Q: What does DFT (r2SCAN) give for palladium(II) selenide (PdSe) (No. 135)?
A: The cohesive energy E_coh is 3.70 eV/atom.